DFT results

* H-saturated Si(100)-2×1 (two H per dimer, one on each Si), band of the C-C stretch of CH bonded to two C (mixed with the bend of CH bonded to two C; the highest in wavenumber of 3 such; one mode per cell) at the reacting site after the step Si-H* + CoCp2 → Si-C5H5* + CoH(C5H5), lateral cell size 1.2 nm²: DFT (PBEsol) (remark: not checked against measurements; the product may have lower forms) integrated IR absorption intensity per cell, polarised along the surface normal 0.2 km/mol
* α-cristobalite SiO2(101) with 4.9 single silanols per nm², band of the C-C stretch of CH3 bonded to C (mixed with the skeletal bend at C bonded to three C and Hf; one mode per cell) at the reacting site after the step O-H* + Hf(MeCp)2Me(OMe) → O-Hf(MeCp)2(OMe)* + CH4, 1.6 nm² cell: rev-vdW-DF2 (remark: not checked against measurements; the product may have lower forms) integrated IR absorption intensity per cell, polarised along the surface normal 0.1 km/mol